Simulation summary

Within r2SCAN meta-GGA, Ti3TaFe (C2/m) is found to have an elastic constant (C46) of -12.6 GPa.

Within r2SCAN meta-GGA, LaHfAuAs3 (P2_1/m) is found to have a quadrupole coupling size (Hf) of 653 MHz and a highest NQR line (Hf) of 136 MHz.

MnSnO4 (Cmmm) was studied in HSE06 hybrid DFT, where its theoretical least direct gap equals 2.81 eV and its theoretical band gap with spin-orbit coupling equals 2.35 eV.

La2ZnIrO6 (R-3) was studied in r2SCAN meta-GGA, where its other spins edge below the valence band top equals 0.13 eV and its other spins edge above the conduction band bottom equals 2.21 eV.